Calculated properties

r2SCAN+rVV10, against HSE06's band edges gives a K_i center in Pb2Se5 [P1] a donor energy level below the bottom of the conduction band of 0.51 eV, an acceptor charge transition level referenced to the VBM of 0.20 eV and an ionization energy of the deepest defect level, measured from the nearer band edge of 0.20 eV.
r2SCAN+rVV10, against HSE06's band edges gives a Co_i center in HgMg2Te3 [Cc] a donor energy level below the bottom of the conduction band of 0.37 eV, an acceptor charge transition level referenced to the VBM of 1.70 eV and an ionization energy of the deepest defect level, measured from the nearer band edge of 0.79 eV.